Q: What does HSE06 ΔSCF give for a Si atom (bonded to 1 F at 1.57 Å and 3 O at 1.58 to 1.61 Å; bonded to the added F; 4.3 Å into the amorphous SiO2 from the interface) at a Si dangling bond (backed by three O) with added F (charge 0; 4.6 Å into the amorphous SiO2 from the interface) in a stack of Si(110)–SiO2 interface (remark: atoms' shifts narrowly missed their lab check; one small model of the interface; the frozen core made Si's shifts 12% too large in test molecules)?
A: The Si 2p binding energy shift with respect to the same atom without the defect is 0.92 eV.

Q: What does PBEsol ΔSCF on HSE06 geometries give for a Si atom (bonded to 2 O at 1.64 to 1.69 Å, 1 C at 1.86 Å and 1 Si at 2.48 Å; 1.5 Å from the defect's centre; 0.6 Å into the amorphous SiO2 from the interface) at an O vacancy (charge 0; 1.7 Å into the amorphous SiO2 from the interface) in a stack of 4H-SiC(11-20)/SiO2 interface structure (remark: atoms' shifts narrowly missed their lab check; one small model of the interface; the frozen core made Si's shifts 12% too large in test molecules; includes this model's interface dipole)?
A: The Si 2p BE shift (reference: mean peak position inside defect-free 4H-SiC) is 0.83 eV, the ΔE_init(Si 2p) relative to the mean binding energy inside defect-free 4H-SiC is 0.62 eV and the screening contribution to the Si 2p binding-energy shift, referenced to the average peak position inside the 4H-SiC without the defect is 0.21 eV.

Task: estimate the HSE06 ΔSCF result for a Si atom (bonded to 1 H at 1.61 Å, 1 Si at 2.31 Å and 3 Ge at 2.36 to 2.62 Å; bonded to the added H; 8.0 Å into the Si0.5Ge0.5 from the other interface) at interstitial H (charge -1; 7.9 Å into the Si0.5Ge0.5 from the interface) in a stack of pseudomorphic Si0.5Ge0.5 on Si(001) (remark: atoms' shifts narrowly missed their lab check; one small model of the interface; the frozen core made Si's shifts 12% too large in test molecules).
Answer: Si 2p binding energy shift referenced to the average in the interior of defect-free Si0.5Ge0.5 -0.44 eV

Task: estimate the HSE06 ΔSCF result for a Si atom (bonded to 4 O at 1.59 to 1.67 Å; 2.2 Å from the defect's centre; 1.0 Å into the amorphous SiO2 from the interface) at interstitial H (charge +1; 0.1 Å into the amorphous SiO2 from the interface) in a stack of amorphous SiO2 with an amorphous HfO2 overlayer (remark: atoms' shifts narrowly missed their lab check; one small model of the interface; the frozen core made Si's shifts 12% too large in test molecules).
Answer: Si 2p core-level shift with respect to the mean binding energy in the interior of a-SiO2 without the defect 0.67 eV